First-principles data

* AgI [F-43m]: r2SCAN+rVV10 static dielectric constant ε0 6.4; vs measured: static permittivity = 10 (sphalerite)
* tetragonal Nb5Sb4 [No. 87]: r²SCAN electron velocity at the Fermi level 3.49 10⁵ m/s
* Th2Ag [I4/mcm]: GGA-PBEsol clean-limit coherence length 86 nm, twice the first moment of the Eliashberg function α²F(ω) 60 meV², relative spread of the superconducting gap Δk across the Fermi surface 24 %, London penetration depth λL in the clean limit 63 nm, ω_log 7.8 meV
* tetragonal YSnAs2 [No. 123]: r2SCAN+rVV10 cell volume per atom 24.4 Å3/atom
* TlSbO2 [C2/c]: r2SCAN+rVV10 lowest zone-center optical phonon frequency 55 cm⁻¹, highest zone-centre vibrational frequency including the LO shift 632 cm⁻¹
* LaSn [P4/mmm]: GGA-PBE cell volume per atom 30.7 Å3/atom
* trigonal BaMg2P2 [No. 164]: r2SCAN+rVV10 maximum Brillouin figure of merit n⁷p²/(ρv) 462 10⁻⁹ m² s/kg, pressure coefficient of the mean refractive index 5.24 10⁻³ per GPa, highest photoelastic stress coefficient 17.57 per TPa, maximum acousto-optic figure of merit M2 for longitudinal waves 5.09 10⁻¹⁵ s³/kg
* tetragonal TlSeH [No. 87]: G0W0 with spin-orbit coupling calculated band-gap energy 1.37 eV
* W2BeB3 [Pmm2], wavelength: 633, thickness: 10: GGA-PBEsol CIE 1976 a,b chroma 13, solar absorptance αs (flat surface) 29 %, visible light transmission (VLT) at 10 nm film thickness 21 %, energy width of the hyperbolic regime 0.00 eV, reflectance contrast between polarisations at 633 nm 2 points
* trigonal RbIrSeS [No. 156]: r²SCAN cell volume per atom 22.9 Å3/atom
* monoclinic Ti2O3S [No. 12]: r²SCAN E_f -2.84 eV per atom
* triclinic K3ReO2(CN)4 [No. 2]: r2SCAN+rVV10 (remark: without LO-TO splitting) highest optical phonon frequency at Γ 2192 cm⁻¹
* Ac2MgO4 [Cmce]: GGA-PBEsol calculated lowest direct bandgap 2.79 eV
* tetragonal Sc2Zn5 [No. 127]: r2SCAN+rVV10 net transport spin polarization along the majority-spin direction 0.0 %, rms electron velocity at the Fermi level 4.52 10⁵ m/s, minimum plasma frequency over all directions 4.14 eV, ρλ product 13.0 10⁻¹⁶ Ω m², product of bulk resistivity and mean free path along the most favourable axis 10.2 10⁻¹⁶ Ω m², ρλ figure of merit along the least favorable axis 15.1 10⁻¹⁶ Ω m²
* triclinic SiClF2 [No. 2]: r2SCAN+rVV10 volumetric mass density 2.23 g/cm^3, decomposition energy (negative if stable) 42 meV/atom, E_coh 4.53 eV per atom
* tetragonal ThAsN [No. 129]: r2SCAN+rVV10, from the optical spectrum intraband plasma energy ħω_p 5.82 eV